Computed values

We ran DFT-r2SCAN on the In$_\text{Sn}$–Ga$_\text{Sn}$ complex in tetragonal rutile SnO$_2$ (most stable geometry for each charge state) (remark: the pair may not be bound; not checked against measurements) and found that its (2-/-) CTL above the VBM is 0.54 eV, its ∂(ε(-1/-2) − E$_{VBM}$)/∂P is 4 meV/GPa and its pressure coefficient of the energy separation from the (-1/-2) level up to the CBM is 49 meV/GPa.